DFT results

- IrBe (P-6m2), interstitial H: DFT (r2SCAN) binding energy for single-H insertion -0.23 eV, partial atomic volume of a single added H atom 2.5 Å3, net spin moment change of the simulation cell after inserting one hydrogen atom 0.00 μB